Simulation summary

Calculations on rhombohedral Ag₃Rb₃Sb₂ (space group R3̄m, #166) with HLE16 (remark: doubtful) yield a mean electron mass of 0.30 m_e.
Calculations on hexagonal InRbPH (space group P6₃mc, #186) with mBEEF yield a mean electron mass of 0.15 m_e.
Calculations on AgAlCl3Br (space group P1) with DFT-LDA yield a mean electron mass of 0.36 m_e.
Calculations on triclinic Fe₂AsPTe₂ (space group P1̄, #2) with N12 yield a mean electron mass of 0.92 m_e.
With DFT (r2SCAN), we obtain for rhombohedral InYSSe (space group R3m, #160) (remark: doubtful) a mean electron mass of 0.90 m_e.
Calculations on LaBiInS4Cl (space group Cm) with WC yield a mean electron mass of 0.49 m_e.
Calculations on monoclinic ordered PbSe₀.₈Te₀.₂ (space group C2/m, #12) with DFT (r2SCAN) (remark: doubtful) yield a mean electron mass of 0.15 m_e.
Calculations on Sr2PbS3 (space group P-3m1) with TASK yield a mean electron mass of 0.46 m_e.
With DFT (PBEsol), we obtain for CaBeSe2 (space group Cm) (remark: doubtful) a mean electron mass of 0.65 m_e.
Calculations on monoclinic Al₂NaKPo₃Te (space group C2, #5) with DFT-LDA yield a mean electron mass of 0.26 m_e.
With LDA (VWN), we obtain for trigonal ordered Na₀.₅Li₀.₅VS₂ (space group P3̄m1, #164) (remark: doubtful) a mean electron mass of 0.88 m_e.
With r²SCAN+rVV10, we obtain for triclinic ordered BiClI₁.₅Br₀.₅ (space group P1, #1) a mean electron mass of 0.63 m_e.
With rVV10, we obtain for trigonal ordered Hf₀.₆Zr₀.₄S₀.₂Se₁.₈ (space group P3m1, #156) a mean electron mass of 0.49 m_e.
With GAM, we obtain for tetragonal ordered Hf₀.₅Zr₀.₅SnS₄ (space group I4̄m2, #119) (remark: doubtful) a mean electron mass of 0.19 m_e.
Calculations on monoclinic AlTlSSe (space group Pm, #6) with HSE06+D3(BJ) yield a mean electron mass of 0.29 m_e.
With WC, we obtain for cubic SnOsNbLi (space group F4̄3m, #216) a mean electron mass of 0.37 m_e.
Calculations on RbRhS2 (space group R-3m) with DFT (r2SCAN) (remark: doubtful: two programs disagree under PBEsol) yield a mean electron mass of 0.40 m_e.
Calculations on rhombohedral AuBa₂P (space group R3̄m, #166) with hybrid DFT (HSE06) yield a mean electron mass of 0.34 m_e.
Calculations on orthorhombic ZnBeS₂ (space group Pmn2₁, #31) with r²SCAN+SOC yield a mean electron mass of 0.40 m_e.
With DFT (r2SCAN), we obtain for orthorhombic TaYO₄ (space group Cmc2₁, #36) (remark: doubtful) a mean electron mass of 1.59 m_e.
Calculations on Sr2Au2AsPO8 (space group Amm2) with WC yield a mean electron mass of 0.42 m_e.
With DFT (r2SCAN), we obtain for Mg3ZnSe4 (space group P-43m) a mean electron mass of 0.20 m_e.
Calculations on monoclinic ordered HgAl₁.₅Ga₀.₅Se₂ (space group Cm, #8) with DFT (r2SCAN) (remark: doubtful) yield a mean electron mass of 0.33 m_e.
With DFT (r2SCAN), we obtain for rhombohedral BiSc₂AsO₆ (space group R3m, #160) a mean electron mass of 0.70 m_e.
Calculations on trigonal Pb₃S₂Se (space group P3̄m1, #164) with DFT (PBEsol) (remark: doubtful) yield a mean electron mass of 0.12 m_e.
With HSE06+D3(BJ), we obtain for rhombohedral GaZn₃InSe₆ (space group R3m, #160) a mean electron mass of 0.13 m_e.
With DFT (r2SCAN), we obtain for rhombohedral TlLi₂AsCl₆ (space group R3̄, #148) a mean electron mass of 0.79 m_e.
With r²SCAN+D3(BJ), we obtain for CsRbSrS2O8 (space group R3m) a mean electron mass of 0.48 m_e.
With r²SCAN+rVV10+SOC, we obtain for rhombohedral BaAg₂GeCl₆ (space group R3, #146) a mean electron mass of 1.05 m_e.
Calculations on trigonal Ag₂SrTe₂ (space group P3̄m1, #164) with hybrid DFT (HSE06) yield a mean electron mass of 0.14 m_e.
Calculations on monoclinic GaRbCs₂F₆ (space group C2/m, #12) with DFT (r2SCAN) yield a mean electron mass of 0.45 m_e.
With hybrid DFT (HSE06), we obtain for rhombohedral ordered Mg₀.₂₅Cd₀.₂₅Zn₀.₅O (space group R3m, #160) a mean electron mass of 0.28 m_e.